| Formula | Symmetry | Method | Result |
|---|---|---|---|
| Ag1 Br5 Na2 Sn1 | Cmc2_1 | r²SCAN+rVV10 | 4d-projected electron count per Ag site in the occupied bands 9.9; mean energy of the filled silver 4d states measured from the valence band edge -2.60 eV; 5s-projected electron count per Sn site in the occupied bands 2.0; mean energy of the filled tin 5s states measured from the valence band edge -5.12 eV; 5p-projected electron count per Sn site in the occupied bands 1.5; 4p-projected electron count per Br site in the occupied bands 5.5 |
| Al1 Sn3 V12 | Pmmm | DFT-r2SCAN | 3d-projected electron count per V site in the occupied bands 4.0; barycentre of the filled part of the V 3d band referenced to the Fermi energy -1.49 eV; 3p-projected electron count per Al site in the occupied bands 2.7; barycentre of the filled part of the Al 3p band referenced to the Fermi energy -2.54 eV; 5s-projected electron count per Sn site in the occupied bands 1.3; barycentre of the filled part of the Sn 5s band referenced to the Fermi energy -8.60 eV |